reaction W(OH)F4* + H* → WF4* + H2O* on Si-terminated tetragonal WSi2(112) | r2SCAN+rVV10//rev-vdW-DF2 (remark: the same calculation in rev-vdW-DF2 missed its lab check; only an estimate, as no saddle converged) | E_TS − E_IS, with the reactants adsorbed separately as the initial state: 2.64 eV
CaAg (space group Cmcm), (111) single crystal, transport along [1-10], fully diffuse surface scattering (p = 0) | r2SCAN + a Boltzmann size-effect model (remark: not checked against measurements; its bulk resistivity comes from a calculation that missed its lab check) | ρ(295 K) of a square wire, w = h = 5 nm: 50.9 micro-ohm cm | ρ(295 K) of a square wire, w = h = 10 nm: 32.7 micro-ohm cm | ρ(295 K) of a square wire, w = h = 20 nm: 23.0 micro-ohm cm
the reaction H2O* → OH* + H* on Si-terminated CoSi2(111) precovered with 5.4 SiCl per nm², 1.12 nm² cell | r2SCAN+rVV10//rev-vdW-DF2 (remark: the same calculation in rev-vdW-DF2 missed its lab check on clean surfaces' barriers; any barrier to entering the layer is left out) | transition-state energy relative to the gas-phase reactant: -0.17 eV
reaction 17 NiSi(s) + Ni(CH2CHCH2)Cp(g) → 9 Ni2Si(s) + 8 SiC(s) + 5 H2(g) | rev-vdW-DF2 (remark: this method missed its lab check, putting depositions too far uphill) | reaction energy (electronic): -3.74 eV | Gibbs free energy change at 200 °C for gaseous reactants and products each at 1 bar: -6.49 eV | Gibbs free energy change at 300 °C for gaseous reactants and products each at 1 bar: -6.87 eV | Gibbs free energy change at 400 °C for gaseous reactants and products each at 1 bar: -7.23 eV